DFT results

transition-state theory on ωB97M-V//r2SCAN+rVV10 gives the reaction [C2H3O2]* + Hf(NO3)4 → NO3* + [C2H3O2]Hf(NO3)3 at a full inhibitor layer of acetic acid (bound by AcOH + OH* → C2H3O2* + H2O; 3.4 per nm²), less one molecule per cell, on amorphous SiO2 surface with an OH density of 4.1 nm⁻² (supercell area 1.45 nm², p_gas = 10 Pa) (remark: not checked against measurements; one patch of a glass that a learned potential made; the slab has a lower form; with estimated vibrations) a log10 of the net rate per site in s⁻¹, ignoring competing reactions (150 °C) of -11.2, a log10 of the net rate per site in s⁻¹, ignoring competing reactions (250 °C) of -8.2 and a log10 of the net rate per site in s⁻¹, ignoring competing reactions (350 °C) of -7.3. transition-state theory on ωB97M-V//r2SCAN+rVV10 predicts that the reaction Ru(tmm)(CO)3 → Ru(tmm)(CO)2* + CO (Ru(tmm)(CO)3 = tricarbonyl(trimethylenemethane)ruthenium) at a full inhibitor layer of 2,2,6,6-tetramethyl-3,5-heptanedione (enol) (bound by Hthd + NH2* → C11H19O2* + NH3; 1.7 per nm²) on non-crystalline Si3N4 with 4.3 surface NH2 and 4.3 surface NH per square nanometer (supercell area 1.16 nm², p_gas = 10 Pa) (remark: not checked against measurements; from a constrained structure, not a true saddle; its edge-sharing tetrahedra may be unusually reactive; one patch of a glass that a learned potential made; the final products' energy is unknown; the slab has a lower form; with estimated vibrations) has a log10 of the net rate per site in s⁻¹, ignoring competing reactions (150 °C) of -51.5, a log10 of the net rate per site in s⁻¹, ignoring competing reactions (250 °C) of -41.7 and a log10 of the net rate per site in s⁻¹, ignoring competing reactions (350 °C) of -35.0.